{"formula": "CaY2Au2CuIn3", "sg": "Cm", "xc": "DFT (LDA)", "density of states within about 0.4 eV of the Fermi level [states/eV per atom]": 0.481}
{"formula": "alpha-Ta2C", "sg": "P-3m1", "case": "Cl substituting for C, 25% Cl", "xc": "DFT-HSE06", "density of states within about 0.4 eV of the Fermi level [states/eV per atom]": 0.383}
{"formula": "Sn3Zn5Sr2", "sg": "P4mm", "case": "neutral antisite Sn on the Zn sublattice (SnZn) (next to 2 Sn and 2 Zn), 30-atom cell", "xc": "DFT-r2SCAN", "density of states within about 0.4 eV of the Fermi level [states/eV per atom]": 0.236}
{"formula": "PtCuAl2", "sg": "Fm-3m", "case": "neutral Pt-on-Al antisite, 32-atom cell", "xc": "DFT-HSE06", "density of states within about 0.4 eV of the Fermi level [states/eV per atom]": 0.217}
{"formula": "Pt2Ag6Ta", "sg": "Immm", "xc": "DFT-PBEsol", "density of states within about 0.4 eV of the Fermi level [states/eV per atom]": 0.607}
{"formula": "Sn2In3RhLa3", "sg": "P31m", "xc": "r2SCAN+SOC", "density of states within about 0.4 eV of the Fermi level [states/eV per atom]": 0.424}
{"formula": "Nb4HfN5", "sg": "I4/m", "case": "O-on-N substitution (ON) (next to 2 Hf and 4 Nb), 1 in 20", "xc": "DFT-PBEsol", "density of states within about 0.4 eV of the Fermi level [states/eV per atom]": 0.316}
{"formula": "AlV3C2", "sg": "P63/mmc", "case": "neutral antisite vanadium on the Al sublattice, 48-atom cell", "xc": "DFT-r2SCAN", "density of states within about 0.4 eV of the Fermi level [states/eV per atom]": 0.513}
{"formula": "ZnAg2GeSe3Te", "sg": "Amm2", "xc": "DFT-PBEsol", "density of states within about 0.4 eV of the Fermi level [states/eV per atom]": 0.284}
{"formula": "Al3Pt2", "sg": "P-3m1", "case": "Mg-on-Pt substitution (MgPt), 1 in 18", "xc": "r2SCAN-L", "density of states within about 0.4 eV of the Fermi level [states/eV per atom]": 0.184}
{"formula": "W2Si", "sg": "Fddd", "case": "Ga-on-Si substitution (GaSi), 1 in 12", "xc": "vdW-DF3-opt2", "density of states within about 0.4 eV of the Fermi level [states/eV per atom]": 0.517}
{"formula": "VWRu6", "sg": "P-6m2", "case": "neutral W-on-Ru antisite (site 2 of 2), 24-atom cell", "xc": "DFT-PBEsol", "density of states within about 0.4 eV of the Fermi level [states/eV per atom]": 1.013}
{"formula": "SnPt2Ca2", "sg": "C2/m", "case": "Ge-on-Sn substitution (GeSn), 1 in 6", "xc": "r2SCAN+D3(BJ)", "density of states within about 0.4 eV of the Fermi level [states/eV per atom]": 0.422}
{"formula": "Al3RuTa2", "sg": "P63/mmc", "xc": "r2SCAN+D3(BJ)-ATM", "density of states within about 0.4 eV of the Fermi level [states/eV per atom]": 0.606}
{"formula": "GaY8Se4S3", "sg": "R-3m", "case": "I-on-Se substitution (ISe) (site 2 of 2), 25% I", "xc": "r2SCAN+D3(BJ)", "density of states within about 0.4 eV of the Fermi level [states/eV per atom]": 0.327}
{"formula": "Al5NiCoTi", "sg": "I4mm", "xc": "DFT-HSE06", "density of states within about 0.4 eV of the Fermi level [states/eV per atom]": 0.285, "energy of mixing from TiNi2Al5 and TiCo2Al5 in the I4/mmm structure [meV/atom]": 13.40}